Calculated properties

formula	symmetry	system	method	result	lab value
monoclinic ordered Ga₁.₅Al₀.₅O₃	Cm, no. 8	uniaxial strain ε = -1.6% along [010]	GFN1-xTB (tight binding)	E_strain 1.610 meV atom⁻¹; uniaxial tensile stress (negative in compression) -2.959 GPa	-
rhombohedral ordered Sn₀.₅Ge₀.₅Te	R-3m, no. 166	(0001)-plane biaxial strain: +3.6%	PBE0	calculated energy band gap 0.00 eV	-
γ-GaSe	-	(0001)-plane biaxial strain: -2%	r2SCAN+D3(BJ)	a 3.679 Å; density 5.194 g/cc; average nearest-neighbor distance 2.431 Å; d_min(Ga–first shell) 2.426 Å; maximum first-shell bond length around gallium 2.435 Å	unstrained GaSe (hexagonal, layered): density = 5.03 g/cm³; unstrained GaSe (γ (3R), R3m): a = 3.755, c = 23.91 Å
rock-salt TiN	-	-	LAK	heat of formation -1.82 eV atom⁻¹	formation enthalpy = -80.5 kcal/mol (face-centred cubic)